{"formula": "single layer of NbOI2-type NbOI2", "case": "under -1% biaxial strain, relaxed from a polar initial structure", "xc": "r²SCAN+rVV10", "remark": "not checked against measurements", "d_min(Nb–O) for Nb with CN = 6 [Å]": 1.88, "d_max(Nb–O) for 6-coordinated Nb [Å]": 1.98, "d_min(Nb–I) for Nb with CN = 6 [Å]": 2.78, "d_max(Nb–I) for 6-coordinated Nb [Å]": 2.89}
{"formula": "monolayer of NbOCl2 isostructural with NbOI2", "case": "under -1% biaxial strain, relaxed from a polar initial structure", "xc": "r²SCAN+rVV10", "remark": "not checked against measurements", "d_min(Nb–O) for Nb with CN = 6 [Å]": 1.84, "d_max(Nb–O) for 6-coordinated Nb [Å]": 1.99, "d_min(Nb–Cl) for Nb with CN = 6 [Å]": 2.44, "d_max(Nb–Cl) for 6-coordinated Nb [Å]": 2.52}